PBEsol on r2SCAN geometries predicts that Cr impurity in tungsten hemicarbide (W2C) (space group P-31m, No. 162) (Δμ_i ≤ 0 and vacancy E_f ≥ 0 as the only bounds on the rich limits, no limits from other compounds) (remark: not checked against measurements) has an equilibrium activation energy for diffusion by the interstitial mechanism, relative to its most stable site (W-rich limit) of 5.16 eV and an equilibrium activation energy for diffusion by the interstitial mechanism, relative to its most stable site (C-rich limit) of 5.26 eV.